formula	symmetry	method	zone-center phonon frequency shift due to spin-phonon coupling [cm^-1]	minimum zone-centre optical phonon frequency over the two magnetic orderings [cm^-1]
CaMnB4	No. 55	r2SCAN meta-GGA	52	157
CuCo2P2N5	No. 36	r2SCAN+rVV10	27	90